Computed values

optB88-vdW run on Ga3Al2P3Sb2 in R3m, Se substituting for Sb (next to 4 Ga), 1 in 8 finished: D(E) averaged from about 0.4 eV below to about 0.4 eV above E_F = 0.160 states/eV per atom
r2SCAN run on FeNi6Ge in P4/mmm, Pt_Fe, 1 out of 4 finished: D(E) averaged from about 0.4 eV below to about 0.4 eV above E_F = 0.715 states/eV per atom, electron spin polarization in an energy window around E_F = -48.97 %, total magnetization of the cell = 22.09 μ_B, maximum local spin moment = 3.261 μ_B
TASK run on Pd3AuSb8 in R-3, In_Sb (next to 1 Au, 2 Pd and 1 Sb), 1 out of 16 finished: D(E) averaged from about 0.4 eV below to about 0.4 eV above E_F = 0.314 states/eV per atom
r²SCAN+SOC run on Ir2RhGa6 in P-3m1, Si_Ga (next to 4 Ir), 1 out of 24 finished: D(E) averaged from about 0.4 eV below to about 0.4 eV above E_F = 0.408 states/eV per atom